compound; space group; case; functional; remark; result
otherwise H-saturated Si(110) surface; -; band of the antisymmetric stretch of H bonded to two Si (one mode per cell) at the reacting site after the step Si2H5* → SiH* + SiH4(g) (at two bonded surface atoms (Si-Si2H5 and Si-H)), 1.3 nm² cell; r²SCAN+rVV10; the product may have lower forms; "harmonic frequency ω 1332 1/cm; harmonic frequency with H replaced by D 944 1/cm"
m-hafnium oxide; -; silicon–nitrogen complex (Si_Hf–N_i), charge -1, at a 4-fold site of O, C1 symmetry, local vibrational mode: the highest of 4, mainly a stretch of O-N; RPBE at r²SCAN's lattice; its lab check passed, but had no case like this; harmonic frequency ω 956 1/cm
α-cristobalite SiO2(101) with a surface NH2 density of 4.9 nm⁻²; -; "band of the symmetric N-H stretch of weakly hydrogen-bonded NH2 bonded to Si (the lower in wavenumber of 2 such; 4 modes per cell), 1.6 nm² cell"; r²SCAN+rVV10; "such values missed their lab check in r2SCAN+rVV10; one of several forms of this termination"; "intensity-weighted harmonic frequency ΣI_iω_i/ΣI_i 3425 1/cm; harmonic frequency with H replaced by D 2487 1/cm"
(10-10) face of GaN whose topmost Ga atoms each carry one OH and whose topmost N atoms each carry one H; -; band of the N-H stretch of weakly hydrogen-bonded NH bonded to three Ga (6 modes per cell), 1.0 nm² cell; r²SCAN+rVV10; -; "intensity-weighted harmonic frequency ΣI_iω_i/ΣI_i 3347 1/cm; harmonic frequency with H replaced by D 2445 1/cm"
gaseous TiOCl2⁺; -; doublet, cation of: dichlorooxotitanium; ωB97X-D3(BJ); -; "mode 1 harmonic frequency (6 modes sorted low to high) 161 1/cm; mode 2 harmonic frequency (6 modes sorted low to high) 186 1/cm; mode 3 harmonic frequency (6 modes sorted low to high) 208 1/cm; mode 4 harmonic frequency (6 modes sorted low to high) 327 1/cm; mode 5 harmonic frequency (6 modes sorted low to high) 453 1/cm; mode 6 harmonic frequency (6 modes sorted low to high) 1196 1/cm"
4H-SiC(0001) surface with each topmost Si atom terminated by one OH group; -; band of the bend of OH bonded to Si (3 modes per cell) at the reacting site before the step O-H* + SiMe3(NMe2) → O-SiMe3* + HNMe2, 1.0 nm² cell; rev-vdW-DF2; an idealized termination; intensity-weighted harmonic frequency ΣI_iω_i/ΣI_i 1009 1/cm
monoclinic zirconia; -; carbon–silicon complex (C_O–Si_Zr), charge +2, at a 3-fold site of O, C1 symmetry, local vibrational mode: the highest of 2; RPBE at r²SCAN's lattice; its lab check passed, but had no case like this; harmonic frequency ω 1013 1/cm
InGaZnO4; P2/m; N on O's site next to a vacancy of O, Ga and Zn ordered in rows, charge -1, C1 symmetry, local vibrational mode: the only one, mainly a stretch of Ga-N; RPBE at r²SCAN's lattice; its lab check passed, but had no case like this; harmonic frequency ω 754 1/cm